Within r2SCAN+U, Li5Mn2Fe3O10 in No. 2 is found to have an electron band mass of 13.00 m₀.
Within r2SCAN+rVV10, SnSbSe in R-3m is found to have an electron band mass of 0.30 m₀.
N-Nb2O5 was studied in r2SCAN meta-GGA, where its electron band mass equals 0.74 m₀. Experimentally, Nb2O5 (α) has an electron mass of 4 m_e (oxygen-deficient, n-type, Seebeck effect).
C11H22INO2 in No. 4 was studied in r2SCAN+rVV10, where its electron band mass equals 1.40 m₀.